Computed values

formula & symmetry & method & result \\
\hline
MgMn4O8 & C2/m, #12 & r²SCAN+U & mean Bader atomic volume of magnesium 4.3 Å^3; mean Bader atomic volume of manganese 7.7 Å^3; mean Bader atomic volume of oxygen 12.3 Å^3 \\
Y4PtGa3 & Pmm2, #25 & r2SCAN meta-GGA & mean Bader atomic volume of yttrium 17.2 Å^3; mean Bader atomic volume of platinum 33.0 Å^3; mean Bader atomic volume of gallium 28.5 Å^3 \\
La8GeP3Te4 & R-3m, #166 & r²SCAN+rVV10 & mean Bader atomic volume of lanthanum 23.7 Å^3; mean Bader atomic volume of germanium 36.3 Å^3; mean Bader atomic volume of phosphorus 33.8 Å^3; mean Bader atomic volume of tellurium 42.2 Å^3 \\
Ba2Au2Al & C2/m, #12 & r2SCAN meta-GGA & mean Bader atomic volume of barium 30.7 Å^3; mean Bader atomic volume of gold 38.8 Å^3; mean Bader atomic volume of aluminum 13.8 Å^3 \\
monoclinic Ba2TiO4 & - & r2SCAN meta-GGA & mean Bader atomic volume of barium 24.4 Å^3; mean Bader atomic volume of titanium 8.2 Å^3; mean Bader atomic volume of oxygen 16.8 Å^3 \\
Ag2Zn7Ga2 & C2/m & r2SCAN meta-GGA & mean Bader atomic volume of silver 18.1 Å^3; mean Bader atomic volume of zinc 15.1 Å^3; mean Bader atomic volume of gallium 16.8 Å^3 \\
MoFe5 & F-43m, #216 & r2SCAN meta-GGA & mean Bader atomic volume of molybdenum 15.6 Å^3; mean Bader atomic volume of iron 11.9 Å^3 \\
CoRh2Pt & P4/mmm, #123 & r2SCAN meta-GGA & mean Bader atomic volume of cobalt 10.0 Å^3; mean Bader atomic volume of rhodium 14.1 Å^3; mean Bader atomic volume of platinum 16.4 Å^3 \\
Li2CuNbS4 & Pmn2_1, #31 & r2SCAN meta-GGA & mean Bader atomic volume of lithium 3.7 Å^3; mean Bader atomic volume of copper 14.0 Å^3; mean Bader atomic volume of niobium 14.6 Å^3; mean Bader atomic volume of sulfur 32.2 Å^3 \\
Ba2Pd4CuSb3 & P-4m2, #115 & r2SCAN meta-GGA & mean Bader atomic volume of barium 25.5 Å^3; mean Bader atomic volume of palladium 22.2 Å^3; mean Bader atomic volume of copper 16.7 Å^3; mean Bader atomic volume of antimony 25.6 Å^3 \\
NaHgBF4 & C2/m, #12 & r2SCAN meta-GGA & mean Bader atomic volume of sodium 8.9 Å^3; mean Bader atomic volume of mercury 37.6 Å^3; mean Bader atomic volume of boron 1.0 Å^3; mean Bader atomic volume of fluorine 15.5 Å^3 \\
Fe2MoAl & P4/mmm & r2SCAN meta-GGA & mean Bader atomic volume of iron 14.5 Å^3; mean Bader atomic volume of molybdenum 15.3 Å^3; mean Bader atomic volume of aluminum 8.5 Å^3 \\
TiVFe4 & F-43m, #216 & r2SCAN meta-GGA & mean Bader atomic volume of titanium 10.6 Å^3; mean Bader atomic volume of vanadium 12.0 Å^3; mean Bader atomic volume of iron 13.8 Å^3 \\
Ba2Au4InGa3 & P-4m2, #115 & r2SCAN meta-GGA & mean Bader atomic volume of barium 25.8 Å^3; mean Bader atomic volume of gold 27.5 Å^3; mean Bader atomic volume of indium 21.6 Å^3; mean Bader atomic volume of gallium 17.8 Å^3 \\
TmCoGe2 & Cmcm, #63 & r2SCAN meta-GGA & mean Bader atomic volume of thulium 15.6 Å^3; mean Bader atomic volume of cobalt 14.0 Å^3; mean Bader atomic volume of germanium 19.3 Å^3 \\
Sc2CBi & P6_3/mmc, #194 & r2SCAN meta-GGA & mean Bader atomic volume of scandium 11.0 Å^3; mean Bader atomic volume of carbon 19.2 Å^3; mean Bader atomic volume of bismuth 34.0 Å^3 \\
CuCoAs2O7 & P1, #1 & r²SCAN+U & mean Bader atomic volume of copper 10.3 Å^3; mean Bader atomic volume of cobalt 9.4 Å^3; mean Bader atomic volume of arsenic 7.5 Å^3; mean Bader atomic volume of oxygen 13.9 Å^3 \\
BaCa2RuO5 & Immm, #71 & r2SCAN meta-GGA & mean Bader atomic volume of barium 23.1 Å^3; mean Bader atomic volume of calcium 11.8 Å^3; mean Bader atomic volume of ruthenium 10.2 Å^3; mean Bader atomic volume of oxygen 13.6 Å^3 \\
CaTi3O(PO4)3 & P2_1/m, #11 & r²SCAN+U & mean Bader atomic volume of calcium 12.6 Å^3; mean Bader atomic volume of titanium 8.7 Å^3; mean Bader atomic volume of phosphorus 2.8 Å^3; mean Bader atomic volume of oxygen 15.5 Å^3 \\
La3RuBi & Pnma, #62 & r²SCAN+rVV10 & mean Bader atomic volume of lanthanum 26.1 Å^3; mean Bader atomic volume of ruthenium 31.8 Å^3; mean Bader atomic volume of bismuth 44.1 Å^3 \\
La2Au5Sn3 & C2/c & r2SCAN meta-GGA & mean Bader atomic volume of lanthanum 23.8 Å^3; mean Bader atomic volume of gold 25.2 Å^3; mean Bader atomic volume of tin 21.8 Å^3 \\
ScMn2Al10 & Cmcm, #63 & r2SCAN meta-GGA & mean Bader atomic volume of scandium 12.4 Å^3; mean Bader atomic volume of manganese 23.6 Å^3; mean Bader atomic volume of aluminum 14.4 Å^3 \\
RbLiYI5 & C2/c, #15 & r²SCAN+rVV10 & mean Bader atomic volume of rubidium 31.4 Å^3; mean Bader atomic volume of lithium 4.2 Å^3; mean Bader atomic volume of yttrium 15.9 Å^3; mean Bader atomic volume of iodine 55.9 Å^3 \\
Ba2MgZn5 & P1, #1 & r2SCAN meta-GGA & mean Bader atomic volume of barium 29.9 Å^3; mean Bader atomic volume of magnesium 13.0 Å^3; mean Bader atomic volume of zinc 25.6 Å^3 \\
K2AuPO4 & P2_1/m, #11 & r2SCAN meta-GGA & mean Bader atomic volume of potassium 19.7 Å^3; mean Bader atomic volume of gold 26.7 Å^3; mean Bader atomic volume of phosphorus 2.9 Å^3; mean Bader atomic volume of oxygen 16.6 Å^3 \\
GaSnGe2 & I-42d & r2SCAN meta-GGA & mean Bader atomic volume of gallium 20.4 Å^3; mean Bader atomic volume of tin 28.9 Å^3; mean Bader atomic volume of germanium 27.0 Å^3 \\
SrLa2Pt9 & R-3m & r2SCAN meta-GGA & mean Bader atomic volume of strontium 17.1 Å^3; mean Bader atomic volume of lanthanum 19.5 Å^3; mean Bader atomic volume of platinum 19.6 Å^3 \\
La2Au3Ga4Ge & P-4m2, #115 & r2SCAN meta-GGA & mean Bader atomic volume of lanthanum 22.6 Å^3; mean Bader atomic volume of gold 25.7 Å^3; mean Bader atomic volume of gallium 16.0 Å^3; mean Bader atomic volume of germanium 21.4 Å^3 \\
Ti8In4BN3 & P-3m1, #164 & r2SCAN meta-GGA & mean Bader atomic volume of titanium 10.5 Å^3; mean Bader atomic volume of indium 25.5 Å^3; mean Bader atomic volume of boron 14.5 Å^3; mean Bader atomic volume of nitrogen 12.2 Å^3 \\
SrCa2WN4 & Pbca, #61 & r2SCAN meta-GGA & mean Bader atomic volume of strontium 19.0 Å^3; mean Bader atomic volume of calcium 12.8 Å^3; mean Bader atomic volume of tungsten 12.2 Å^3; mean Bader atomic volume of nitrogen 19.1 Å^3 \\
La2Ni4RhSi3 & P-4m2 & r2SCAN meta-GGA & mean Bader atomic volume of lanthanum 19.6 Å^3; mean Bader atomic volume of nickel 14.2 Å^3; mean Bader atomic volume of rhodium 18.1 Å^3; mean Bader atomic volume of silicon 16.0 Å^3 \\
Ti3NbRu4 & Pmmm, #47 & r2SCAN meta-GGA & mean Bader atomic volume of titanium 9.2 Å^3; mean Bader atomic volume of niobium 12.9 Å^3; mean Bader atomic volume of ruthenium 19.4 Å^3 \\